First-principles data

DD-PBE0 on HSE06 geometries gives a complex of a Ti-for-Si substitution and a N vacancy defect in beta-trisilicon tetranitride (P6_3/m, #176) (charge -2, spin 1/2, on the N site with 3 Si at a mean 1.74 Å, about Cs symmetry, nucleus: Si with 4 N at 1.67 to 1.75 Å, 2.99 Å from the atom with the most spin, mean of 2 alike) (remark: the isotropic part lacks core polarization) a Fermi-contact hyperfine coupling a for silicon-29 of -12.6 MHz and a b(²⁹Si) (A∥ = a + 2b) of -0.71 MHz.